First-principles data

HSE06 run on MoRu4Al3 (100) surface (space group I4/mmm, #139), 4.2 Å thick film finished: computed energy gap = 0.0 eV
GW (G0W0 from r²SCAN) run on 2H-BaNiO3 finished: computed largest spacing between adjacent energy levels near the Fermi level = 3.215 eV, computed electronic gap between occupied and empty levels = 3.215 eV